DFT results

Calculations on Cs2NaAsBrCl5 (I4mm) with r²SCAN-L yield an E_mix (ref. Cs2NaAsBr6 and Cs2NaAsCl6, both Fm-3m) of 3.228 meV/atom.